Calculated properties

We ran DFT (LDA) on a two-dimensional structure of Sn2Ge2Te5Se3 and found that its DOS within ~0.4 eV of EF is 0.495 states/eV per atom.